{"compound": "Pt3Co7", "space_group": "Amm2", "method": "MACE-MPA-0 (machine-learned potential)", "V/N [Å^3/atom]": 12.5}
{"compound": "CrFCl₂", "space_group": "Immm", "system": "(001) biaxial strain, ε = +1%", "method": "rev-vdW-DF2", "V/N [Å^3/atom]": 18.9}
{"compound": "ZrIr₆Al", "space_group": "P4/mmm", "system": "-2% uniaxial deformation along [001]", "method": "HSE", "V/N [Å^3/atom]": 14.5}
{"compound": "La₃Ag₂NiGa₂Sn", "space_group": "Amm2", "method": "r²SCAN", "V/N [Å^3/atom]": 23.2}